{"formula": "tetragonal NbAl3 intermetallic", "sg": "I4/mmm, no. 139", "case": "interstitial B diffusion, highest-energy transition state of (001) in-plane migration, B with 4 Al and 2 Nb neighbors", "xc": "r2SCAN", "minimum B-Al distance [Å]": 1.94, "minimum B-Nb distance [Å]": 2.19, "d(B–nearest ideal Al site) [Å]": 1.43, "boron hopping distance [Å]": 2.38}
{"formula": "Ta2AlC", "sg": "P63/mmc", "case": "B migration by the interstitial mechanism, at rest B takes a site of C and pushes that atom out, at the highest saddle for diffusion within the (001) plane, B next to 3 Al and 2 Ta", "xc": "r2SCAN", "minimum B-Al distance [Å]": 2.06, "minimum B-Ta distance [Å]": 2.30, "d(B–nearest ideal Al site) [Å]": 1.54, "boron hopping distance [Å]": 1.78}
{"formula": "cubic PtAl2 intermetallic", "sg": "Fm-3m, no. 225", "case": "interstitial B atom (B_{i}), energetically preferred kick-out site, B on the Pt site with the Pt atom pushed off-lattice, B coordinated by 8 Al", "xc": "r2SCAN", "minimum B-Al distance [Å]": 2.34, "off-center displacement of B from the vacancy at the nearest ideal Pt site [Å]": 0.22}
{"formula": "Ni2Al3", "sg": "P-3m1", "case": "interstitial B, most stable site, B takes a site of Ni and pushes that atom out, B next to 8 Al and 3 Ni, host Ni displaced off the lattice sites", "xc": "r2SCAN", "minimum B-Al distance [Å]": 2.40, "minimum B-Ni distance [Å]": 2.65, "off-center displacement of B from the vacancy at the nearest ideal Ni site [Å]": 0.02}